First-principles data

CdP2 in I4122; PBEsol; maximum zone-centre vibrational frequency of the computational cell: 445.4 cm-1
C54 TiSi2 in Fddd, (001) surface, 10.6 Å film; PBEsol; surface energy σ: 2.1 J/m2